DFT results

HSE06 hybrid DFT predicts that trigonal AgBiP2S6 [P312] has a formation enthalpy of -0.32 eV per atom.